We ran HSE06 ΔSCF on r²SCAN+rVV10 geometries on an O atom (in C5HF6O2; bonded to C, and to 2 Y of the surface) of reacted hexafluoroacetylacetone (enol) (split into C5HF6O2 (on Y) and H (on O)) on C-type (bixbyite) Y₂O₃(111) without adsorbates (coverage 0.52 × 10¹⁴ cm⁻²) (remark: not checked against measurements; other products may be lower; less sure, as electrons probably drifted into a level that the hole pulls down) and found that its core-level O 1s binding-energy shift relative to O bonded to C in gaseous Hhfac is -1.48 eV. When an O atom (bonded to W, and to Ir of the surface) of intact adsorbed WOCl4 on bare Ir(111) (coverage 0.98 per nm²) is calculated with RPBE ΔSCF on r²SCAN+rVV10 geometries (remark: not checked against measurements; partly dissociated, with a bond stretched by over 18%; at best metastable, as a reacted form is lower), the O 1s binding energy shift relative to O bonded to W in gas-phase WOCl₄ (work function of the adsorbate-free surface added) is -3.02 eV. When an added O atom (bonded to 4 Ga at 2.00 to 2.09 Å; 1.3 Å into the GaN from the interface at the Ga face (0001) of GaN) at an N vacancy with added O (charge +1; 1.3 Å into the GaN from the interface at the Ga face (0001) of GaN) in a stack of SiO2 on the polar faces of GaN is calculated with r²SCAN ΔSCF on HSE06 geometries (remark: atoms' shifts narrowly missed their lab check; one small model of the interface; includes this model's interface dipole), the ΔE_B(O 1s) referenced to the average line position inside the a-SiO₂ layer without the defect is 0.58 eV. When an O atom (bonded to O, and to P of the surface) of intact adsorbed O2 on InP(110) (clean surface) (coverage 0.68 × 10¹⁴ cm⁻²) is calculated with HSE06 ΔSCF on r²SCAN+rVV10 geometries (remark: not checked against measurements; a bond of the surface opens; less sure, as electrons probably drifted into a level that the hole pulls down), the O 1s CLS relative to O coordinated to 2 H in an isolated H₂O molecule is -2.79 eV. When an O atom (bonded to 2 Hf at 1.92 to 1.98 Å with an angle of 116°; 2.4 Å from the defect's centre; 1.2 Å into the amorphous HfO2 from the interface) at an O vacancy (charge +1; spin moment 1 μB; 3.2 Å into the amorphous HfO2 from the interface) in a stack of a-HfO₂ on monolayer WS₂ is calculated with r²SCAN ΔSCF on HSE06+D3(BJ) geometries (remark: atoms' shifts narrowly missed their lab check; one small model of the interface; the mean of any spin-split line), the ΔE_B(O 1s) referenced to the average line position inside the a-HfO₂ layer without the defect is -0.43 eV. We ran LAK ΔSCF on r²SCAN geometries on an O atom (neighbours Zn at 1.97 Å (which has 4 O), Zn at 2.01 Å (4 O), In at 2.15 Å (6 O), Zn at 2.20 Å (4 O); 3.18 Å from the defect) at an O vacancy (charge 0; the missing O was bonded to 2 In and 2 Zn; nearest metals In at 1.7 Å, Zn at 2.1 Å, Zn at 2.4 Å, In at 2.6 Å and Zn at 3.2 Å) in a-In-Zn-O (cation ratio In:Zn = 1:2) (remark: not checked against measurements; a learned potential made the glass; it may ionize in a larger cell) and found that its O 1s core-level binding energy shift relative to the O average in the defect-free film is -0.06 eV. We ran PBEsol ΔSCF on HSE06 geometries on an O atom (bonded to 2 Al at 1.85 to 1.94 Å, 1 Hf at 2.29 Å and 1 Zr at 2.34 Å; 2.4 Å from the defect's centre; 0.3 Å into the amorphous Al2O3 from the interface) at an O vacancy (charge 0; at the interface) in a stack of orthorhombic Hf0.5Zr0.5O2(100) on amorphous Al2O3 (remark: atoms' shifts narrowly missed their lab check; one small model of the interface; the alloy is an ordered stand-in; includes this model's interface dipole) and found that its O 1s core-level binding-energy shift relative to the mean line inside the defect-free orthorhombic Hf₀.₅Zr₀.₅O₂ is 0.29 eV, its initial-state contribution to the O 1s core-level shift, referenced to the mean line in defect-free orthorhombic Hf₀.₅Zr₀.₅O₂ is 0.04 eV and its final-state (screening) component of the O 1s binding-energy shift with respect to the mean peak position inside the orthorhombic Hf₀.₅Zr₀.₅O₂ without the defect is 0.25 eV. We ran PBEsol ΔSCF on r²SCAN+rVV10 geometries on an O atom (in C12H10Co2O6; bonded to C; one of 5 alike) of reacted dicobalt hexacarbonyl tert-butylacetylene (rearranged) on hydroxylated (1̄11) surface of monoclinic ZrO₂ with 4.5 bridging OH groups per nm² (coverage 0.75 × 10¹⁴ cm⁻²) (remark: not checked against measurements; other products may be lower; less sure, as electrons probably drifted into a level that the hole pulls down) and found that its core-level O 1s binding-energy shift (relative to O bonded to C in gaseous CCTBA) is -0.81 eV. When an O atom (in C4H12O4Ti; bonded to C and Ti, and to Si of the surface) of reacted Ti(OMe)4 (turned into C4H12ClO4Ti (with Cl from the slab, on Si)) on Cl-terminated Si(100)-(2×1) (one Cl per dimer atom) (coverage 0.85 × 10¹⁴ cm⁻²) is calculated with HSE06 ΔSCF on r²SCAN+rVV10 geometries (remark: not checked against measurements; other products may be lower), the core-level O 1s binding-energy shift (relative to O bonded to C and Ti in gaseous Ti(OMe)4) is 0.91 eV. When an O atom (neighbours Ga at 1.90 Å (which has 4 O), Zn at 1.91 Å (4 O), In at 2.13 Å (6 O), Ga at 2.25 Å (5 O)) in amorphous In-Ga-Zn-O (In:Ga:Zn = 5:1:3) (defect-free quenched configuration #6) is calculated with HSE06 ΔSCF on r²SCAN geometries (remark: not checked against measurements; a learned potential made the glass), the O 1s core-level binding energy shift relative to the O average in the defect-free film is 0.01 eV. We ran HSE06 ΔSCF on r²SCAN geometries on an O atom (neighbours Ga at 1.86 Å (which has 4 O), Ga at 1.87 Å (4 O), Ga at 1.90 Å (5 O)) in a-Ga-Zn-O (cation ratio Ga:Zn = 2:1) (defect-free quenched configuration #6) (remark: not checked against measurements; a learned potential made the glass) and found that its O 1s core-level binding energy shift relative to the O average in the defect-free film is 0.75 eV. When the Li–Li complex (Li_Ga–Li_Ga) in beta-Ga₂O₃ (charge 0, on the Ga site with 4 O at 1.84 to 1.87 Å, atom: O with 1 Li at 1.85 Å and 2 Ga at 1.87 Å, 1.8 Å from the defect) is calculated with r²SCAN ΔSCF (remark: such values missed their lab check), the O 1s core-level shift relative to the same site in the perfect crystal is -1.26 eV, the O 1s core-level binding energy shift relative to the average over O sites in the perfect crystal is -1.48 eV, the initial-state O 1s binding-energy shift with respect to the corresponding site in the pristine crystal is -1.28 eV and the final-state contribution to the O 1s core-level shift relative to the same site in the perfect crystal is 0.02 eV.